| formula | space group | method | mean atomic volume [Å3/atom] |
|---|---|---|---|
| MgIrNiGa | F-43m | vdW-DF-C09 | 13.6 |